| Crystal | System | Method | Remark | Result |
|---|---|---|---|---|
| sinoite (Si2ON2) | La incorporated on the Si sublattice (La_{Si}) | DD-RSH-CAM | the carriers may be the host's own; this method missed its lab check on levels | ZPL energy for electron capture by the 0 charge state 5.07 eV; reorganization energy for electron capture by the q = 0 defect 1.73 eV; mean phonon energy of the q → q − 1 electron-capture transition with q = 0 80 meV; classical barrier for nonradiative electron capture in the 0 charge state 1.62 eV; E_em (radiative e⁻ capture, initial charge 0) 3.34 eV; free-to-bound emission linewidth at room temperature (electron capture in charge state 0) 0.92 eV |
| amorphous Al2O3 with 7.2 OH/nm² | reaction C5H15N2Si* + H* → CH4 + C4H12N2Si* at a full inhibitor layer of tris(dimethylamino)(methyl)silane (bound by SiMe(NMe2)3 + H* → SiC5H15N2* + C2H7N; 1.8 per nm²), 1.11 nm² cell | r2SCAN+rVV10 | one patch of a glass that a learned potential made; the slab has a lower form | Bader atomic charge of the O atom taking part in the reaction, at the transition state -1.62 e; Bader atomic charge of the H atom taking part in the reaction, at the transition state 0.36 e; Bader atomic charge of the Si atom taking part in the reaction, at the transition state 3.17 e; Bader atomic charge of the C atom taking part in the reaction, at the transition state -0.63 e |
| trisilylamine adsorbed on chlorinated monoclinic HfO2(-111), with 2.3 terminal Cl and 6.9 bridging Cl per nm² | coverage 0.76 per nm², intact | RPBE-D3//r2SCAN+rVV10 | not checked against measurements | E_ad (negative values indicate attraction to the surface) -0.45 eV |
| CH3CHCH3* on tetragonal MoSi2(110) (Mo/Si termination) | - | rev-vdW-DF2 | - | nearest-neighbour C_ads–Si_surf distance 1.96 Å; maximum C-C bond length within the adsorbate 1.53 Å |
| gas-phase bond fission of CH2FCl yielding CH2F + Cl | - | PBE0-D3(BJ)//ωB97X-D3(BJ) | not checked against measurements | D_0 3.56 eV |
| amorphous InGaZnO4 with 6.9 OH/nm² | reaction O-H* + Ta(NtBu)(NEt2)3 → O-Ta(NtBu)(NEt2)2* + HNEt2 (first ligand exchange), 1.16 nm² cell | r2SCAN+rVV10 | not checked against measurements; one patch of a glass that a learned potential made | adsorption energy prior to reaction, negative for binding -1.60 eV; reaction energy from separated reactants to separated products -1.66 eV; reaction energy from separated reactants to separated products, best site found -2.48 eV; reaction energy excluding product desorption (separated reactants to adsorbed products) -1.61 eV |
| CpH adsorbed on bare Ir(111) | coverage 0.98 per nm², intact | rev-vdW-DF2 | - | shortest interfacial C-Ir bond, adsorbate C to substrate Ir 2.14 Å |
| isolated Cu adatom on one Re layer pseudomorphic with Ru(0001) | - | transition-state theory on PBEsol with r2SCAN+rVV10's prefactor | not checked against measurements; the added element's arrangement is assumed; only a scale, as the barrier is under 3 kT | adatom hop rate per path along the easy diffusion direction at 400 °C 1.8e+11 s⁻¹ |
| amorphous Ta2O5 with 4.7 OH/nm² | reaction O-H* + Ru(EtCp)2 → O-Ru(EtCp)* + EtCpH (Ru(EtCp)2 = bis(ethylcyclopentadienyl)ruthenium) at a full inhibitor layer of aniline (bound by aniline + OH* → C6H6N* + H2O; 3.9 per nm²), less one molecule per cell,, 1.27 nm² cell, gas at 10 Pa | transition-state theory on optB88-vdW//r2SCAN+rVV10 | not checked against measurements; crowded by its periodic images; from a constrained structure, not a true saddle; one patch of a glass that a learned potential made; the slab has a lower form; with estimated vibrations | Arrhenius activation energy of the reaction from the adsorbed state at 250 °C 0.99 eV; log10(k/s⁻¹) from the adsorbed state at 250 °C 2.5; log10(r_fwd / s⁻¹) per site at 250 °C, reverse reaction neglected -3.6 |
| gaseous Pt(acnac)2 | acnac: 4-methylamino-3-penten-2-onato | PBE0-D3(BJ) | - | central-atom-to-ligand Pt-N distance 2.024 Å; central-atom-to-ligand Pt-O distance 1.983 Å; central Pt atomic charge from intrinsic atomic orbitals 0.76 e; Q_Bader of the central Pt 0.89 e |
| otherwise H-passivated Si(110) surface | reaction SiH3CH3(g) → SiH2CH3* + H* (dissociative adsorption; SiH2CH3 goes to the Ge atom and H to the Si atom) at two bonded surface atoms (bare Si and bare Ge), 1.25 nm² cell | transition-state theory on HSE06-D3(BJ)//r2SCAN+rVV10 | r2SCAN+rVV10 missed its lab check on barriers | lg(r/s⁻¹) per free surface site, gas → TS, 1 Torr, 400 °C 1.9; lg(r/s⁻¹) per free surface site, gas → TS, 1 Torr, 600 °C 1.9; lg(r/s⁻¹) per free surface site, gas → TS, 1 Torr, 800 °C 1.9; lg(r/s⁻¹) per free surface site, gas → TS, 1 Torr, 1000 °C 2.0; log k (base 10, s⁻¹) referenced to the adsorbed state, T = 400 °C 8.8; log k (base 10, s⁻¹) referenced to the adsorbed state, T = 600 °C 9.6 |
| wurtzite Al0.67Sc0.33N(0001) capacitor with short-circuited Pt(111) electrodes | 8 cation planes thick, ordered alloy with zigzag chains of the rarer cation, fcc Pt strained to fit the film, single domain, with 1 N added for each outermost cation at its top interface, polarized away from the top interface | LDA on r2SCAN+rVV10 geometries | not checked against measurements; an interface reacted | E_z in the film (+z along the out-of-plane polarization) -0.7 MV/cm |